harmonic transition-state theory on optB88-vdW//rev-vdW-DF2 gives the reaction Ru(C2H5)Cp(CO)2* → Ru(CH3CH)Cp(CO)2* + H* on Ru(10-11) (remark: the same calculation in rev-vdW-DF2 missed its lab check on barriers; an adsorbate's ring lies on the surface, and has nearly left its metal; the barrier may be far too high, as the path may not begin at the reactant's lowest pose) a log10 of the backward rate constant in s⁻¹ (300 °C, per site at unit coverages) of -3.6.